Calculated properties

With PBEsol on HSE06 geometries, we obtain for an O vacancy with 2 N in place of 2 O beside it (charge 0; 0.2 Å into the amorphous InGa3Zn2O8 from the interface; nearest its centre are N at 1.2 Å, Ga at 1.2 Å and Hf at 1.8 Å) in a stack of amorphous HfO₂ on an amorphous InGa₃Zn₂O₈ substrate (remark: atoms' shifts narrowly missed their lab check; one small model of the interface; includes a wider rearrangement of the stack; atoms move off their sites) a defect-induced initial-state Hf 4f core-level shift for one atom 3.9 Å from the defect center of -0.59 eV, an initial-state O 1s core-level shift (CLS) in binding energy due to the defect for a single atom at 4.0 Å from its centre (lower in value of 2 inequivalent sites there) of -0.14 eV, an initial-state O 1s BE shift due to the defect for the atom with the higher of 2 distinct values 4.0 Å from its center of 0.90 eV, an initial-state O 1s core-level shift (CLS) in binding energy due to the defect for a single atom at 4.2 Å from its centre (lower in value of 2 inequivalent sites there) of 0.01 eV, an initial-state O 1s BE shift due to the defect for the atom with the higher of 2 distinct values 4.2 Å from its center of 0.63 eV and a defect-induced initial-state O 1s core-level shift for one atom 4.3 Å from the defect center of -0.60 eV.